Computed values

Crystal; Space group; Functional; Result
triclinic Bi6O12Ru; P-1, No. 2; DFT (r2SCAN); "equilibrium morphology flatness 1.09; percentage area of the main crystallographic form in the equilibrium habit 23 %; weighted surface energy of the Wulff shape 0.35 J/m²"
rhombohedral BiLuO2; R-3m, No. 166; DFT (r2SCAN); E_f -2.57 eV atom⁻¹
monoclinic ClGeI2Rb; Cm, No. 8; r2SCAN+rVV10; bulk modulus 14 GPa
tetragonal ordered In0.75Ga0.25N; I-42m, No. 121; hybrid DFT (HSE06); "calculated minimum direct band gap 0.96 eV; calculated energy gap including spin-orbit interaction 0.96 eV"